DFT results

PBEsol+U gives a $\mathrm{Zn_{Mn}}$ center (site 2 of 2) in Rb$_{2}$Mn$_{3}$O$_{4}$ in P$\bar{1}$ (on 1 of 12 sublattice sites) (remark: not the ground state) a net spin moment of the cell of 55 μB and a largest spin moment on one atom of 4.668 μB.

SOGGA predicts that a neutral $\mathrm{Ge_{i}}$ center in Ge$_{2}$Si$_{3}$C$_{3}$ in Amm2 (32-atom supercell, elemental reference states) (remark: doubtful: it includes the strain energy of another functional's geometry) has a formation energy of 3.07 eV.

vdW-DF predicts that α-Sr$_{2}$VO$_{4}$ has a net magnetic moment of 0.12 μB/atom.

r²SCAN predicts that the (10$\bar{1}$0) face of Y$_{2}$IrGa$_{3}$ in P6$_{3}$/mmc (14.1 Å thick) has a density of states within about 0.2 eV of the Fermi level of 0.418 states/eV per atom.

r2SCAN+D4 predicts that the (11$\bar{2}$0) face of Ac$_{2}$S$_{2}$Te in P$\bar{3}$m1 (4.8 Å thick) has an ionization energy of 4.84 eV.

rev-vdW-DF2 predicts that a neutral $\mathrm{Va_{Cs}}$ center in CsTe$_{4}$ in P2$_{1}$/c (40-atom cell, Cs-rich growth conditions) (remark: doubtful: it includes the strain energy of another functional's geometry) has a formation energy of 3.07 eV.

r²SCAN predicts that a neutral $\mathrm{Va_{Si}}$ center (site 3 of 4) in ordered Ge$_{0.75}$Si$_{0.25}$ in Pm (64-atom cell, Si-rich growth conditions) (remark: doubtful) has a formation energy of 2.63 eV.

N12 gives a neutral $\mathrm{In_{i}}$ center in In$_{6}$GaAs$_{6}$Sb in P1 (28-atom supercell, elemental reference states) (remark: doubtful) a formation energy of 2.01 eV.